Simulation summary

Task: estimate the PET-OMAD-S (machine-learned potential) result for BaPtSi3 [I4mm] (-4.5% biaxial strain in the (001) plane, other dimensions held).
Answer: total energy per atom referenced to zero strain 58.60 meV atom⁻¹ and avg. in-plane stress (+ = tension) -12.10 GPa